Simulation summary

- wurtzite BeO (space group P6_3mc, #186), Hf(i) center, at the global minimum of its migration energy profile: DFT-r2SCAN (remark: a rival form or path lies close; not checked against measurements) lowest principal value of the elastic dipole tensor for q = +4, EF = E_VBM (positive = expansive) 30.4 eV, intermediate principal value of the force dipole tensor (elastic dipole, positive for dilation of the crystal) in the +4 charge state, EF at the valence band top 32.8 eV, largest principal value of the elastic dipole tensor in charge state +4 with the Fermi level at the VBM (positive for lattice expansion) 49.8 eV
- sapphire (Al2O3), Ca(Al)–Si(Al) complex, charge +1, spin 1/2, about C1 symmetry, nucleus: O with 3 Al at 1.86 to 1.94 Å, 1 O at 2.12 Å and 1 Ca at 2.13 Å, 2.12 Å from the atom with the most spin: DFT-HSE06 p-projected spin magnetization within the atom's PAW sphere 0.365 electrons
- rutile SnO2 (space group P4_2/mnm, #136), C(O) center, charge -1, C2v symmetry, atom: the defect's C, with 3 Sn as neighbours: DFT-r2SCAN maximum eigenvalue of the atom's 3×3 on-site Hessian block (all other atoms frozen) 33.9 eV/Å², self-force constant along the middle principal axis with the rest of the lattice frozen 21.3 eV/Å², on-site force constant along the softest direction (all other atoms fixed) 4.62 eV/Å²
- short-circuited Ru(0001)/Pca2_1-ZrO2(111)/Ru(0001) heterostructure, 6 cation planes thick, hcp Ru strained to fit the film, abrupt single-domain model, polarization counted from cubic fluorite, with 1/2 O removed and 1/2 N added for each outermost cation at its top interface, polarized toward the top interface: PBEsol on r²SCAN+rVV10 geometries (remark: not checked against measurements; includes any change in the interface's reconstruction) energy change from the stoichiometric interface (relative to O2 and N2 at 0 K, uncorrected) 1.71 eV per O replaced
- amorphous oxide with a metal composition of In:Ga:Zn = 3:2:1, In atom (with a share of the trapped electrons; neighbours O at 2.10, 2.16, 2.25 and 2.35 Å; nearest metal In at 2.94 Å; 1.9 Å from the defect) at an O vacancy with one H 2.4 Å away (charge -1; as H on metal; the missing O was bonded to 1 In, 1 Ga and 2 Zn; the metals nearest to the vacant site are In at 1.7 Å, In at 1.9 Å, Ga at 2.5 Å, In at 2.5 Å and In at 3.4 Å): LAK ΔSCF on r²SCAN geometries (remark: not checked against measurements; a learned potential made the glass; it may ionize in a larger cell; metals trap two of the electrons, and in HSE06 such forms are almost never as stable as charge +1; without the cell's charged background, about 0.2 eV higher per unit of positive charge) indium 3d core-level binding energy minus its mean value in the film without defects -0.74 eV
- a shorted capacitor of polar (Pca21) Hf0.5Zr0.5O2 (111) between Pt(111) electrodes, 6 cation planes thick, ordered alloy, fcc Pt strained to fit the film, abrupt single-domain model, polarization counted from cubic fluorite, with 1 O added for each outermost cation at its top interface, polarized away from the top interface: HSE06 band edges on the r²SCAN+rVV10 line-up (remark: this method missed its lab check; an electrode reconstructed) electron injection barrier at the electrode from which the polarization points away 3.48 eV, n-type Schottky barrier with polarisation pointing towards the interface 2.83 eV, Φp (P pointing away from the interface) 2.25 eV, hole barrier height for polarization directed toward the interface 2.90 eV
- amorphous SiO2 slab bearing 4.1 OH per square nanometer of surface, band of the bend of CH bonded to two C and Ru (mixed with the C-C stretch of CH bonded to two C and Ru; the highest in wavenumber of 3 such; 2 modes per cell) at the reacting site before the step O-H* + O-Ru(EtCp)* → (O)2Ru* + EtCpH (earlier: Ru(EtCp)(dmpd) binds at O-H and loses dmpd as Hdmpd; dmpd = 2,4-dimethylpentadienyl), cell covering 1.5 square nanometres: r²SCAN+rVV10 (remark: not checked against measurements; one small patch, and a learned potential made the glass) IIR per cell (E ⊥ surface) 0.8 km/mol
- Ni(111) with one atom added on the surface, reaction NiCl2(N2H4)* → NiCl2(N2H4)(g) at the added Ni atom (originally bonded to 3 Ni), simulation cell with a 1.30 nm² cross-section parallel to the surface: r²SCAN+rVV10 (remark: not checked against measurements; a state may be metastable) desorption energy (E_des) of the etch product 3.21 eV
- reaction Co(iPr-dad)2(g) + 2 SiH4(g) → CoSi2(s) + 2 iPr-dad(g) + 4 H2(g), iPr-dad: 1,4-diisopropyl-1,4-diazabutadiene: rev-vdW-DF2 (remark: this method missed its lab check, putting depositions too far uphill) E_elec(products) − E_elec(reactants) -1.23 eV, ΔrG at 200 °C, pi = 1 bar for every gas -3.28 eV, ΔrG at 300 °C, pi = 1 bar for every gas -3.66 eV, ΔrG at 400 °C, pi = 1 bar for every gas -4.06 eV
- an O vacancy with added S near the interface of amorphous Al2O3 on β-Ga2O3(-201), 1.1 Å into the β-Ga2O3 from interface 1: DFT-HSE06 (remark: one site in one model; a metastable level; this method missed its lab check) thermodynamic transition level ε(+2/+1) relative to the β-Ga2O3 VBM 1.93 eV, thermodynamic transition level ε(+1/0) relative to the β-Ga2O3 VBM 1.67 eV
- solid Bi(C7H14NS2)3 (C7H14NS2 has SMILES CCCCN(CC)C(=S)[S-]), molecular crystal in the P-1 structure, primitive cell of 2 formula units: rev-vdW-DF2 (remark: this method missed its lab check on differences between like compounds; this functional's sublimation energies depend on the pseudopotentials) Δ_subH at 298 K 257.4 kJ/mol
- gaseous AlMe3, name: trimethylaluminium (TMA): binary-encounter-Bethe (BEB) theory on G0W0 levels//ωB97X-D3(BJ) (remark: this method missed its lab check) maximum of the total ionization cross section σ_ion(E) for electron collisions 13.3 Å²